Pd5Au (C2/m), (010) surface, 4.1 Å film
functional: HSE12s
calculated band gap: 0.0 eV

V3Ir (Fm-3m), (110)-oriented surface, 6.3 Å thick
functional: HISS+SOC
density of states within about 0.2 eV of the Fermi level: 0.555 states/eV per atom

C15 NbCr2, Cd(Nb) defect, substitution level 1/8
functional: DFT-PBEsol
density of states within about 0.4 eV of the Fermi level: 0.925 states/eV per atom

CeRh2Ge2 (I4/mmm), (100)-oriented surface, 6.2 Å thick
functional: DFT-PBEsol
work function: 4.0 eV

NiPtBi3 (P21/m)
functional: MACE-MPA-0 (machine-learned potential)
shear modulus (Hill average): 19.89 GPa
Young's modulus (Hill average): 53.52 GPa
highest zone-centre vibration of the computed cell: 165.8 cm⁻¹
Poisson's ratio (Hill average): 0.345
longitudinal speed of sound in a polycrystal: 2.635 km/s
transverse speed of sound in a polycrystal: 1.280 km/s

W6PCl17 (Imm2), neutral Va(Cl) defect (site 3 of 8), 24-atom host supercell
functional: rVV10
remark: doubtful
net spin moment of the cell: 0.500 μB
largest spin moment on one atom: 0.073 μB

CaAgCuSi2 (I-4m2)
functional: DFT-HSE06
remark: doubtful: it includes the strain energy of another functional's geometry
formation energy: -0.3 eV per atom

Fe2Nb2O7 (C2/m)
functional: DFT-r2SCAN
formation energy: -2.2 eV per atom

MoOBr4 (I4), neutral Br(i) defect, 30-atom host supercell
functional: r2SCAN+rVV10
remark: doubtful
largest spin moment on one atom: 0.269 μB

Sc2Ru3Co (R-3m), neutral Co vacancy, 24-atom cell
functional: DFT-HSE06
density of states within about 0.4 eV of the Fermi level: 0.504 states/eV per atom
spin polarisation near the Fermi level: -21.05 %
net spin moment of the cell: 1.226 μB
largest spin moment on one atom: 2.028 μB

Ba3As (R-3m), (11-20)-oriented surface, 6.9 Å thick
functional: DFT-r2SCAN
density of states within about 0.2 eV of the Fermi level: 0.867 states/eV per atom

MgZn3Se3Te (P3m1), (11-20) surface, 6.2 Å film
functional: DFT-HSE06
surface energy: 0.3 J/m²

Ti2MoGe6 (C222)
functional: DFT-HSE06
remark: doubtful: it includes the strain energy of another functional's geometry
formation energy: -0.3 eV per atom

Pd3AuSn6 (R-3m), (11-20)-oriented surface, 6.6 Å thick
functional: DFT-HSE06
remark: doubtful
density of states within about 0.2 eV of the Fermi level: 0.387 states/eV per atom

LaRhSn2 (P21/m)
functional: AM05
density of states within about 0.4 eV of the Fermi level: 0.435 states/eV per atom

Co2AlGe2 (P-3m1), (0001)-oriented surface, 14.1 Å thick
functional: PET-OMat-S (machine-learned potential)
surface energy: 1.0 J/m²